With LAK on r2SCAN geometries, we obtain for Si (Fd-3m) substitutionally doped with 1.5×10²¹ cm⁻³ V (3.12 at.%) (periodic array of neutral dopants, at the undoped r2SCAN lattice, no spin-orbit coupling) (remark: not checked against measurements; its carriers are neither clearly free nor bound; the valence band edge is ill-defined) an average energy of the spin-minority V d-derived level within the conduction band, referenced to the valence-band maximum of 2.58 eV, a lower edge of the minority-spin V d resonance in the conduction band relative to the valence band maximum of 1.68 eV, an E_top(V d, minority spin, in CB) − E_VBM of 3.94 eV, an occupation of the minority-spin V d state in the CB of 0.0 % and a V character of the minority-spin V d resonance in the conduction band of 44 %.